Computed values

The C(O)-Mg(Hf) associate in baddeleyite-type HfO₂ (charge 0, spin 1, on the O site with 3 Hf at a mean 2.08 Å, about C1 symmetry, nucleus: C with 1 O at 1.33 Å, 3 Hf at 2.34 to 2.74 Å and 1 Mg at 2.36 Å, part of the defect and with the most spin) was studied in DFT-HSE06 (remark: the ground state is unsure), where its ¹³C isotropic hyperfine parameter a_iso equals 52.0 MHz, its dipolar ¹³C hyperfine coupling constant T (A∥ = a_iso + 2T) equals -31.7 MHz, its spin density integrated over the atom's Voronoi cell equals 1.236 electrons, its s-orbital spin population in the atom's PAW sphere equals 0.036 electrons and its l = 1 component of the spin population in the atom's PAW sphere equals 0.627 electrons.
Within HSE06-D3(BJ)//r2SCAN+rVV10, the reaction O-H* + Sn(OtBu)4 → O-Sn(OtBu)3* + tBuOH (first ligand exchange) on rutile SnO₂(110), hydroxylated with 4.7 terminal OH/nm² and 4.7 bridging OH/nm² (lateral cell area of 1.29 nm²) (remark: not checked against measurements; crowded by its periodic images; sensitive to the slab's thickness) is found to have an adsorption energy prior to reaction, negative for binding of -1.25 eV.
Within PBEsol on HSE06 geometries, the Hf(Al)-Si(Al) associate in alpha-Al₂O₃ (charge +1, spin 1/2, about C3 symmetry, nucleus: Al with 6 O at 1.83 to 2.05 Å, 3.37 Å from the atom with the most spin, mean of 3 alike) (remark: this charge is never the stable one) is found to have a ²⁷Al CQ of 3.73 MHz and a spin density integrated over the atom's Voronoi cell of 0.002 electrons.
Within ωB97M-V//r2SCAN+rVV10, the etch reaction AgCl(s) + CO(g) → AgCl(CO)(g) of AgCl(s) in Fm-3m (remark: only r2SCAN+rVV10 has a lab check's verdict) is found to have an overall energy of reaction per atom etched of 1.38 eV.
The ligand transfer F* + Al(C2H5)3 → C2H5* + AlF(C2H5)2, which hands C2H5 to a top In atom (originally bonded to 3 O and 3 F) on surface-fluorinated bixbyite In₂O₃(111) (F coverage: 3.4 atoms/nm²) (A = 1.78 nm² per surface cell) was studied in r2SCAN+rVV10 (remark: not checked against measurements), where its reaction energy from the separated reactants to the separated products equals -0.19 eV, its ΔE_rxn (separated reactants → adsorbed products, before desorption) equals -2.78 eV and its desorption energy of the volatile product equals 2.59 eV.
Within harmonic transition-state theory on rev-vdW-DF2, the reaction Ru(acac)2(CO)2* → Ru(acac)2(CO)* + CO* on Ru(10-15) precovered with 1.2 acac per nm² (1.69 nm² cell, acac: acetylacetonate) (remark: this method missed its lab check on clean surfaces' barriers; may be too fast, as any rise to the separated fragments isn't counted) is found to have a log10 of the forward rate constant in s⁻¹ at 200 °C of 8.2, a log10 of the forward rate constant in s⁻¹ at 300 °C of 9.2 and a log10 of the forward rate constant in s⁻¹ at 400 °C of 9.8.
A C atom (in CH3; bonded to 3 H, and to 3 Co of the surface) of the adsorbed product of the step OMe* → O* + CH3* (earlier: OMe is adsorbed alone) on bare Co(0001) (coverage 1.19 per nm²) was studied in r2SCAN+rVV10 (remark: the product may have lower forms), where its d_min(C–H) equals 1.10 angstrom, its C-H bond length (max) equals 1.11 angstrom, its closest C–Co contact distance to the surface equals 2.14 angstrom, its d_max(C–Co) to the surface equals 2.25 angstrom and its Δz above the uppermost heavy atom of the adsorbate-free surface equals 1.7 angstrom.
The reaction O-SiH2(SiH3)* + O3 → O-SiH(SiH3)(OOOH)* (oxidant's insertion; following O-H* + Si3H8 → O-SiH2(SiH3)* + SiH4; the grafted Si is bonded to one O of the surface) on alpha-cristobalite SiO₂ (101) surface, single silanol coverage 4.9 /nm² (lateral cell area of 1.63 nm²) was studied in r2SCAN+rVV10, where its zero-point energy correction to the activation energy from the adsorbed state equals -0.07 eV, its ΔE_ZPE of the TS with respect to the separated reactants equals -0.04 eV, its zero-point vibrational energy (ZPVE) correction to the adsorption energy of the reactant before it reacts equals 0.04 eV and its ΔZPE of reaction (separated reactants → product) equals 0.19 eV.
the Σ11 (332)[1-10] symmetric tilt grain boundary in rock-salt HfN was studied in DFT-r2SCAN (remark: not checked against measurements; may depend on the cell's size), where its grain boundary energy (γgb) equals 1.538 J/m2 and its excess volume per unit area equals 0.57 angstrom.
Within LAK on r2SCAN geometries, an O atom (bonded to 1 In, 1 Ga and 1 Zn; 2.86 Å from the defect) at an O vacancy with one H 2.9 Å away (charge -1; as H on metal; the missing O was bonded to 3 In; the metals nearest to the vacant site are In at 1.9 Å, In at 1.9 Å, In at 2.0 Å, Zn at 2.9 Å and Ga at 3.5 Å) in non-crystalline InGaZnO₄ formed by cooling at 3 kelvin per picosecond (remark: such values missed their lab check; a learned potential made the glass; metals trap two of the electrons, and in HSE06 such forms are almost never as stable as charge +1; includes a lasting rearrangement of the glass) is found to have a ¹⁷O C_Q of 4.60 MHz.
The In(Ga)-Li(Ga) associate in beta-Ga₂O₃ (-1 charge state, spin-1/2, at Ga sites with 4 and 6 O neighbors at average distances of 1.84 and 2.00 Å respectively, near-C1 symmetry) was studied in r2SCAN on HSE06 geometries, where its total gallium spin population equals -0.01 electrons, its total indium spin population equals -0.01 electrons, its total lithium spin population equals 0.00 electrons and its total oxygen spin population equals 1.02 electrons.
Within PBEsol ΔSCF on r2SCAN geometries, a Zr atom (bonded to 4 O at 2.20 to 2.29 Å and 1 N at 2.27 Å; bonded to the added N; 2.4 Å into the orthorhombic Hf0.5Zr0.5O2 from the electrode's outer plane that the polarization points towards) at interstitial N (1.4 Å outside the electrode's outer plane that the polarization points towards) in a stack of TiN(111)/Hf₀.₅Zr₀.₅O₂/TiN(111) heterostructure with an orthorhombic Hf₀.₅Zr₀.₅O₂ layer (remark: atoms' shifts narrowly missed their lab check; one small model of the interface; the stack's own moments are left out; a final state screened by an electron from the metal, up to 1 eV under the poorly screened one; the oxide's binding energies are probably too high) is found to have a Fermi-referenced Zr 3d binding energy of the solid minus the vacuum-referenced value for ZrF₄ gas of -10.74 eV.